{"formula": "SrCO3", "sg": "R32", "xc": "PBEsol", "calculated Eg [eV]": 4.57}